First-principles data

Formula  Symmetry  Method  Remark  Net magnetic moment [μB per atom]
Co2 Sc1  Fd3̄m, cubic  r²SCAN  -  0.70
ordered Mg₀.₅Cd₀.₅S  P4̄m2, tetragonal  r2SCAN+rVV10  -  0.00
Ti2AsH  Cmcm  r²SCAN  -  0.00
Ba2 S3  I4₁md, tetragonal  r2SCAN+rVV10  -  0.00
V6GeP  Pm-3  r²SCAN  -  0.00
Bi1 Pd1 Sc1  P6₃/mmc, hexagonal  r²SCAN  -  0.00
NiSO₄ (nickel(II) sulfate)  Cmcm, orthorhombic  HSE06  -  0.00
Ag1 Mg4 Rh3  R3̄m, rhombohedral  r²SCAN  -  0.00
Mn1 Mo5 Ta6  Immm, orthorhombic  r²SCAN  -  0.00
bavsiite (BaVSi₂O₇)  -  r2SCAN+U  -  0.00
Sc2Fe  P-1  r²SCAN  the magnetic order is undecided  0.00
LaPd2Ga3  P6/mmm  r2SCAN+rVV10  -  0.00
Ag1 Ga1 Se1 Te1  I2₁2₁2₁, orthorhombic  r²SCAN  -  0.00
NiIrO4  P2/c  r²SCAN  the magnetic order is undecided  0.00
Cd1 F6 Fe1 Li1  P3̄1c, trigonal  HSE06  the magnetic order is undecided  0.00
Ba1 Li1 N1  Pnma, orthorhombic  r²SCAN  -  0.00
In1 S3 Si1  P3̄1m, trigonal  r2SCAN+rVV10  -  0.00
Sr(OH)2  Pnma  r2SCAN+rVV10  -  0.00
Mg4Rh7P6  Im-3m  r²SCAN  -  0.00
Mg5CdO6  C2/m  r²SCAN  -  0.00
MnCu7  Fm-3m  r²SCAN  -  0.00
F2 O2 Sr2  C2/m, monoclinic  r2SCAN+rVV10  -  0.00
Ga3 Hf5  I4/mcm, tetragonal  GGA-PBEsol  -  0.00
GdH₂ (gadolinium dihydride)  Fm3̄m, cubic  r²SCAN  -  0.00